Simulation summary

WC gives a neutral Sn vacancy (site 2 of 2) in PbCdSn2Se4 (P2/m) (supercell size: 32 atoms, reference: pure elements) (remark: doubtful: it includes the strain energy of another functional's geometry) an energy of formation of 1.49 eV.

DFT (r2SCAN) gives a Fe-for-vanadium substitution (site 2 of 3) in NbV3O8 (Cm) (11.1% Fe-doped) a density of electronic states g(E) within roughly 0.4 eV on either side of the Fermi level of 0.235 states/eV per atom, a spin polarisation near the Fermi level of 62.65 %, a total spin moment per cell of 14.06 μB and a largest single-site spin moment (m_max) of 3.723 μB.